We ran HSEsol on a (10-10)-oriented surface of hexagonal Ca3Ag3AsSb2 (space group P-62m) (d_slab = 6.3 Å) (remark: doubtful: it includes the strain energy of another functional's geometry) and found that its surface energy σ is 0.97 J/m2. We ran PET-OMat-S (machine-learned potential) on a (110)-oriented surface of tetragonal Hf2Zr2TiN5 (space group I4mm) (d_slab = 4.5 Å) and found that its surface energy σ is 1.18 J/m2. When the (110) surface of Ca4PbTe5 (space group I4/mmm) (9.5 Å film) is calculated with HISS (remark: doubtful: it includes the strain energy of another functional's geometry), the surface energy σ is 0.31 J/m2. We ran MEAM (force field) on a (11-20)-oriented surface of rhombohedral CoPt (space group R3m) (d_slab = 6.7 Å) and found that its surface energy σ is 2.28 J/m2. When a (11-20)-oriented surface of rhombohedral Sc2AsS (space group R-3m) (d_slab = 9.3 Å) is calculated with DFT-PBEsol, the surface energy σ is 1.30 J/m2. When the (10-10) surface of FeGa2Al6 (space group P-62m) (12.1 Å film) is calculated with DFT (r2SCAN), the surface energy σ is 0.88 J/m2. We ran PET-MAD-S 1.6 (machine-learned potential) on a (11-20)-oriented surface of rhombohedral FrNbF6 (space group R-3) (d_slab = 12.2 Å) and found that its surface energy σ is 0.09 J/m2. When a (010)-oriented surface of monoclinic Co3PdNi6 (space group P21/m) (d_slab = 7.0 Å) is calculated with hybrid DFT (HSE06) (remark: doubtful: it includes the strain energy of another functional's geometry), the surface energy σ is 1.52 J/m2. We ran hybrid DFT (HSE06) on a (100)-oriented surface of orthorhombic Rb2PdP2 (space group Cmcm) (d_slab = 13.0 Å) (remark: doubtful: it includes the strain energy of another functional's geometry) and found that its surface energy σ is 0.33 J/m2. When a (101)-oriented surface of scheelite-type scandium vanadate (space group I41/a) (d_slab = 13.2 Å) is calculated with DFT (r2SCAN), the surface energy σ is 0.93 J/m2. We ran PET-MAD-S 1.6 (machine-learned potential) on a (110)-oriented surface of tetragonal Ta2MoGa (space group P4/mmm) (d_slab = 4.7 Å) and found that its surface energy σ is 2.17 J/m2. We ran DFT-PBEsol on a (001)-oriented surface of orthorhombic La2HfZrPt2 (space group Ibam) (d_slab = 9.3 Å) and found that its surface energy σ is 1.38 J/m2. We ran r2SCAN+rVV10 on a (010)-oriented surface of monoclinic PtPdSi2 (space group P21/m) (d_slab = 5.3 Å) (remark: doubtful: it includes the strain energy of another functional's geometry) and found that its surface energy σ is 1.76 J/m2. We ran DFT-PBEsol on the (100) surface of Sc2MnGe2 (space group P4/mbm) (13.0 Å film) (remark: not the ground state) and found that its surface energy σ is 1.87 J/m2. We ran TM on the (11-20) surface of HgSbAs (space group R3m) (5.8 Å film) (remark: doubtful: it includes the strain energy of another functional's geometry) and found that its surface energy σ is 0.39 J/m2. We ran vdW-DF2 on the (11-20) surface of FeCo2Ni2 (space group R3m) (7.4 Å film) (remark: doubtful: it includes the strain energy of another functional's geometry) and found that its surface energy σ is 1.77 J/m2.